Simulation summary

DFT (r2SCAN) predicts that a single Ag interstitial in bond-switching amorphous SiO2 of ordinary density (charge -1, mean over cells' lowest sites) (remark: this method missed its lab check; the glass is a bond-switching model) has a separation of the silver atom from its closest neighbor of 2.25 Å.